- ordered MoS1.5Se0.5 (Cm), 2D sheet, 1 layer: PET-OMat-S+D3(BJ) (machine-learned potential) cleavage energy 0.5 J/m²
- monoclinic InSe (C2/m), 2D sheet, 3 layers: PET-OMAD-S+D3(BJ) (machine-learned potential) cleavage energy 0.9 J/m²
- BiSb5Se2Te7 (Cm), 2D sheet, 2 layers: r²SCAN+D3(BJ) cleavage energy 0.3 J/m²
- tetradymite-type Bi2Te2Se (R-3m), sheet, 2 layers: PET-OMat-S+D3(BJ) (machine-learned potential) cleavage energy 0.4 J/m²
- S2W (P63/mmc), 2D sheet, 2 layers: PBE+D3(BJ) cleavage energy 0.6 J/m²
- O4Sn3Zn (Amm2), 2D sheet, 1 layer: PBE+D3 cleavage energy 0.4 J/m²
- HfPtS4 (C2/m), 2D sheet, 1 layer: PBE+D3(BJ) cleavage energy 0.4 J/m²
- ordered InTe0.5Se0.25S0.25 (Pm), 2D sheet, 2 layers: PBE+D3(BJ) cleavage energy 0.3 J/m²
- 4H-GaSe, 2D sheet, 2 layers: PET-OMat-S+D3(BJ) (machine-learned potential) cleavage energy 0.3 J/m²
- ordered In0.5Ga0.5Se0.5Te0.5 (R3m), 2D sheet, 1 layer: PBE+D3(BJ) cleavage energy 0.3 J/m²
- FTl-I, 2D sheet, 2 layers: rev-vdW-DF2 cleavage energy 0.2 J/m²
- ordered InSe0.5S0.5 (Cm), 2D sheet, 2 layers: PET-OMat-S+D3(BJ) (machine-learned potential) cleavage energy 0.3 J/m²
- 2H-S2Sn, 2D sheet, 4 layers: r²SCAN+rVV10 cleavage energy 0.3 J/m²
- 1T-HfS2 (P-3m1), sheet, 1 layer: PET-OMAD-S+D3(BJ) (machine-learned potential) cleavage energy 0.7 J/m²
- 6H-CdI2 (P-3m1), 2D sheet, 3 layers: PBE+D3(BJ) cleavage energy 0.2 J/m²
- AgFO3S (C2/m), 2D sheet, 2 layers: SevenNet-l3i5+D3(BJ) (machine-learned potential) cleavage energy 0.3 J/m²